bare Cu(111) versus amorphous HfO2 with 6.7 OH per nm², initial uptake of bis(cyclopentadienyl)dimethylhafnium after the inhibitor (dimethylamino)trimethylsilane (100 Pa; a layer with a one-molecule gap in each cell wherever it stays), precursor at 10 Pa / transition-state theory on optB88-vdW//r2SCAN+rVV10 (no better than guessing on published processes) (remark: r2SCAN+rVV10 missed its lab check on sticking probabilities; first steps on ideal surfaces, not a film's selectivity; one patch of a glass that a learned potential made; the limits are for a further step that takes 1 s or no time; this approach missed its lab check on selectivity; uptake on Cu(111) may be too high; uptake on HfO2 is rough) / lower limit of log_10[R_uptake(Cu(111))/R_uptake(HfO2)] at 150 °C: -11.8 / lower limit of log_10[R_uptake(Cu(111))/R_uptake(HfO2)] at 250 °C: -4.4 / log10(uptake rate on Cu(111) / uptake rate on HfO2) at 150 °C, upper limit: 0.4 / log10(uptake rate on Cu(111) / uptake rate on HfO2) at 250 °C, upper limit: 0.5